Computed values

With r2SCAN, we obtain for N on O's site with added H near the interface of amorphous Al2O3 on amorphous InGaZn4O7 (6.4 Å into the amorphous InGaZn4O7 from interface 1) (remark: one site in one model; the glass itself may hold the carrier; includes a wider rearrangement of the stack; an unsure charge correction; the same calculation in HSE06 missed its lab check) a +6/+5 CTL referenced to the VBM of amorphous InGaZn4O7 of 0.29 eV and a +6/+3 CTL referenced to the VBM of amorphous InGaZn4O7 of 0.25 eV.
With HISS, we obtain for V_O + N near the interface of a-HfO2 on a-InGaZn4O7 (at a depth of 1.0 Å in amorphous HfO2 from interface 1) (remark: one site in one model; a metastable level in HSE06; includes a wider rearrangement of the stack; the same calculation in HSE06 missed its lab check) a +5/+4 CTL referenced to the VBM of amorphous InGaZn4O7 of 2.81 eV.